According to DFT (PBE), Hf$_{2}$N$_{5}$NbTi$_{2}$ (R3m) (+1% equibiaxial strain in (0001)) has a unit-cell parameter a of 3.147 Å, a c lattice constant of 37.81 Å, a crystallographic density D$_{x}$ of 9.460 g/cm3, a mean nearest-neighbor separation of 2.199 Å, a shortest Hf–neighbor distance in the first coordination shell of 2.213 Å and a maximum distance from Hf to its first-shell neighbors of 2.264 Å. According to DFT (PBE), CuGe$_{3}$Te$_{4}$ (Cmmm) (+0.8% strain applied along the [001] axis) has a unit-cell parameter a of 8.228 Å, a lattice parameter b of 11.73 Å, a c lattice constant of 4.184 Å, a crystallographic density D$_{x}$ of 6.513 g/cm3, a mean nearest-neighbor separation of 2.895 Å and a shortest Ge–neighbor distance in the first coordination shell of 2.935 Å. According to r2SCAN meta-GGA, SnTe$_{4}$Zn$_{3}$ (P4/mmm) (at 4 gigapascals) has a unit-cell parameter a of 4.107 Å, a c lattice constant of 11.44 Å, a crystallographic density D$_{x}$ of 7.103 g/cm3, a mean nearest-neighbor separation of 2.794 Å, a shortest Zn–neighbor distance in the first coordination shell of 2.747 Å and a maximum distance from Zn to its first-shell neighbors of 2.951 Å. At the DFT (PBE) level, HfZrTiSiO8 (I-4m2) (-0.8% biaxial strain in the (001) plane) shows a unit-cell parameter a of 6.690 Å, a c lattice constant of 6.248 Å, a crystallographic density D$_{x}$ of 5.625 g/cm3, a mean nearest-neighbor separation of 1.789 Å, a shortest Ti–neighbor distance in the first coordination shell of 1.798 Å and a maximum distance from Ti to its first-shell neighbors of 1.798 Å. According to DFT (PBE), Al$_{2}$CNiTa$_{3}$ (Fd$\bar{3}$m) has a unit-cell parameter a of 11.65 Å. According to DFT (PBE), Al$_{2}$Sn (Immm) (+1.6% equibiaxial strain in (010)) has a unit-cell parameter a of 3.125 Å, a lattice parameter b of 3.895 Å, a c lattice constant of 10.40 Å, a crystallographic density D$_{x}$ of 4.530 g/cm3, a mean nearest-neighbor separation of 2.930 Å and a shortest Al–neighbor distance in the first coordination shell of 2.833 Å. At the DFT (PBEsol) level, FGaMnO$_{5}$Sr$_{2}$ (Pmmm) (remark: not the ground state) shows a unit-cell parameter a of 3.796 Å, a lattice parameter b of 3.890 Å, a c lattice constant of 7.668 Å, a crystallographic density D$_{x}$ of 5.849 g/cm3, a mean nearest-neighbor separation of 2.046 Å and a shortest Sr–neighbor distance in the first coordination shell of 2.624 Å. According to DFT (PBEsol), an isolated sheet of BiSbSeTe$_{2}$ has a unit-cell parameter a of 4.203 Å, a mean nearest-neighbor separation of 2.992 Å and a distance between the outermost atomic planes of 7.115 Å. According to DFT (PBEsol), ordered Hf$_{0.5}$Zr$_{0.5}$W$_{2}$ (F$\bar{4}$3m) has a unit-cell parameter a of 7.563 Å, a crystallographic density D$_{x}$ of 15.43 g/cm3 and a mean nearest-neighbor separation of 2.828 Å. According to DFT (PBE), Co$_{2}$Ga$_{6}$Tm$_{3}$Y (P6$_{3}$/mmc) has a unit-cell parameter a of 8.709 Å and a c lattice constant of 6.929 Å. According to DFT (PBE), Fe$_{3}$Mn$_{2}$Ni$_{5}$ (P2/m) (-1.5% equibiaxial strain in (001)) has a unit-cell parameter a of 6.146 Å, a lattice parameter b of 2.559 Å, a c lattice constant of 7.541 Å, a crystallographic density D$_{x}$ of 8.241 g/cm3, a mean nearest-neighbor separation of 2.492 Å and a shortest Ni–neighbor distance in the first coordination shell of 2.483 Å. According to DFT (PBE), HfGeZr2O8 (P1) (+1.5% uniaxial strain along [100]) has a unit-cell parameter a of 5.150 Å, a lattice parameter b of 5.098 Å, a c lattice constant of 5.379 Å, a crystallographic density D$_{x}$ of 6.679 g/cm3, a mean nearest-neighbor separation of 1.966 Å and a shortest Ge–neighbor distance in the first coordination shell of 1.833 Å.